First-principles data

LDA gives a (100) slab of CuGeSiTi (P4/nmm) (t_film = 9.0 Å) a theoretical E_gap of 0.0 eV.